DFT results

We ran PBE on TaVO4 (Cmmm) and found that its density is 7.256 g/cm3, its ⟨dNN⟩ is 2.003 Å, its a-axis lattice constant is 6.617 Å, its cell length b is 6.742 Å, its c-axis lattice parameter is 3.035 Å and its average Ta-site bond length (6 nearest neighbors) is 2.006 Å.